DFT results

With r2SCAN+rVV10, we obtain for Cl-passivated Ge(100)-(2×1), one Cl per dimer atom, with 3.1 O per nm² adsorbed (surface unit cell of 1.28 nm²) (remark: a rebuilt layer, which a real surface needn't reach; from a provisional projection) a mean O-Ge ICOHP (added O bonded to 2 Ge) of -7.22 eV and a mean O-Ge bond order ICOBI (added O bonded to 2 Ge) of 0.77.